DFT results

Formula  Case  Theory  Remark  Ferroelectric modulation of the electron barrier height (polarisation away from minus towards the electrode) [eV]
short-circuited TiN(111)/Pca2_1-Hf0.5Zr0.5O2(001)/TiN(111) heterostructure with each electrode terminated by its Ti plane  8 cation planes thick, ordered alloy, rock-salt TiN strained to fit the film, single domain, polarization counted from cubic fluorite, with Al in place of all the outermost cations and 1/2 O removed for each outermost cation at its top interface, at the top electrode  LDA on r2SCAN+rVV10 geometries  the same calculation in r2SCAN+rVV10 missed its lab check; an interface reacted; includes any change in the interface's bonding  0.88